formula	space group	system	theory	remark	result
HfSiO4	I41/amd	Zn on Hf's site, charge -1, spin 1/2, about Cs symmetry, nucleus: O with 1 Si at 1.57 Å and 1 Hf at 2.09 Å, 2.54 Å from the atom with the most spin	PBEsol on HSE06 geometries	this charge is never the stable one	¹⁷O Fermi contact term -10.5 MHz; electron–nuclear dipolar coupling constant T for ¹⁷O (A∥ = A_iso + 2T) -20.9 MHz; spin-up minus spin-down electron count in the atom's Voronoi cell 0.134 electrons
monoclinic HfO2	P21/c	Al on Hf's site next to interstitial Cu, charge +3, spin 1/2, about C1 symmetry, nucleus: O with 1 Al at 2.03 Å, 3 Hf at 2.22 to 2.70 Å and 1 Cu at 2.36 Å, 2.47 Å from the atom with the most spin	HSE06	-	¹⁷O Fermi contact term -18.9 MHz; electron–nuclear dipolar coupling constant T for ¹⁷O (A∥ = A_iso + 2T) -16.8 MHz; ¹⁷O C_Q -1.79 MHz; EFG asymmetry (V_xx − V_yy)/V_zz 0.32; spin-up minus spin-down electron count in the atom's Voronoi cell 0.098 electrons; local s-channel spin population (PAW-sphere projection) 0.003 electrons
corundum (Al2O3)	-	hafnium-lanthanum pair (Hf(Al)–La(Al)), charge +2, spin 1/2, about C1 symmetry, nucleus: O with 4 Al at 1.85 to 1.97 Å, 2.58 Å from the atom with the most spin	r2SCAN on HSE06 geometries	in a test radical the isotropic part was over 25% off the all-electron value	¹⁷O Fermi contact term -4.96 MHz; electron–nuclear dipolar coupling constant T for ¹⁷O (A∥ = A_iso + 2T) -6.16 MHz
monoclinic ZrO2	P21/c	Y on Zr's site, charge +1, spin 1, about C1 symmetry, nucleus: O with 2 Zr at 2.01 to 2.14 Å and 1 Y at 2.17 Å, 2.83 Å from the atom with the most spin	PBEsol on HSE06 geometries	a lower, rearranged state exists	¹⁷O Fermi contact term -2.94 MHz; electron–nuclear dipolar coupling constant T for ¹⁷O (A∥ = A_iso + 2T) -4.78 MHz; ¹⁷O C_Q -1.01 MHz; spin-up minus spin-down electron count in the atom's Voronoi cell 0.071 electrons
alpha-quartz SiO2	P3221	F on O's site next to S on O's site, charge 0, spin 1/2, about C1 symmetry, nucleus: O with 2 Si at 1.61 to 1.62 Å, 1.62 Å from the atom with the most spin	DD-PBE0 on HSE06 geometries	this charge is never the stable one	¹⁷O Fermi contact term -66.8 MHz; electron–nuclear dipolar coupling constant T for ¹⁷O (A∥ = A_iso + 2T) -10.7 MHz; ¹⁷O C_Q -5.48 MHz; spin-up minus spin-down electron count in the atom's Voronoi cell 0.067 electrons
HfZrO4	Pc	silicon-tungsten pair (Si(Hf)–W(Hf)), polar orthorhombic phase, Hf and Zr in alternate (001) planes, charge +1, spin 1/2, about C1 symmetry, nucleus: O with 1 W at 1.97 Å, 1 Hf at 2.18 Å and 1 Zr at 2.22 Å, 1.97 Å from the atom with the most spin	PBEsol on HSE06 geometries	-	¹⁷O Fermi contact term 2.31 MHz; electron–nuclear dipolar coupling constant T for ¹⁷O (A∥ = A_iso + 2T) -7.57 MHz; ¹⁷O C_Q 2.84 MHz; spin-up minus spin-down electron count in the atom's Voronoi cell 0.061 electrons
rutile SnO2	P42/mnm	Cd on Sn's site, charge -1, spin 1/2, about C2h symmetry, nucleus: O with 2 Sn at 2.01 Å and 1 Cd at 2.16 Å, 3.05 Å from the atom with the most spin, mean of 2 alike	r2SCAN on HSE06 geometries	in a test radical the isotropic part was over 25% off the all-electron value	¹⁷O Fermi contact term -22.8 MHz; electron–nuclear dipolar coupling constant T for ¹⁷O (A∥ = A_iso + 2T) -13.8 MHz
rutile GeO2	P42/mnm	Tc on Ge's site, charge +2, spin 1/2, about D2h symmetry, nucleus: O with 1 Tc at 1.88 Å and 2 Ge at 1.92 to 1.99 Å, 1.88 Å from the atom with the most spin, mean of 4 alike	PBEsol on HSE06 geometries	-	¹⁷O Fermi contact term -0.10 MHz; electron–nuclear dipolar coupling constant T for ¹⁷O (A∥ = A_iso + 2T) -5.68 MHz; ¹⁷O C_Q 2.58 MHz; spin-up minus spin-down electron count in the atom's Voronoi cell 0.032 electrons